Computed values

When Mo (Im-3m) is measured, the density is 10.3 g/cm³ (drawn).
Task: estimate the GGA-PBEsol result for hexagonal molybdenum (Mo) (space group P6/mmm).
Answer: ρ 10.18 g/cm^3, average nearest-neighbor distance 2.533 angstrom, lattice parameter a 4.627 angstrom, c lattice constant 2.533 angstrom and average distance from the Mo site to its first coordination shell 2.838 angstrom

Task: estimate the PET-OMat-S (machine-learned potential) result for monoclinic CdHfSi<sub>2</sub>O<sub>7</sub> (space group C2) (-0.8% biaxial strain in the (100) plane).
Answer: mean atomic volume 12.5 Å³/atom

Q: What does GGA-PBEsol give for trigonal Bi<sub>2</sub>TaS<sub>3</sub> (space group P-3m1) (at 1 GPa) (remark: doubtful)?
A: The density of states at the Fermi energy is 0.620 states/eV per atom.

Q: What does GGA-PBEsol give for trigonal TaWAl<sub>2</sub>N<sub>4</sub> (space group P3m1)?
A: The density of electronic states g(E) within roughly 0.4 eV on either side of the Fermi level is 0.530 states/eV per atom.

Q: What does r²SCAN give for monoclinic PtPdNi<sub>2</sub>Si<sub>4</sub> (space group Pm)?
A: The density of electronic states g(E) within roughly 0.2 eV on either side of the Fermi level is 0.309 states/eV per atom.

Q: What does MACE-MPA-0 (machine-learned potential) give for trigonal TaWMo<sub>2</sub>Te<sub>8</sub> (space group P3m1) (remark: doubtful: it includes the strain energy of another functional's geometry)?
A: The formation energy per atom is -0.26 eV per atom.

Q: What does WC give for monoclinic ZnY<sub>6</sub>SiN<sub>8</sub> (space group Pm)?
A: The formation energy per atom is -1.61 eV per atom.

Q: What does PBE+D3(BJ) give for O1-nickel dioxide (+1.5% biaxial strain in the (0001) plane) (remark: doubtful)?
A: The mean electronic dielectric constant ε<sub>∞</sub> is 13.99.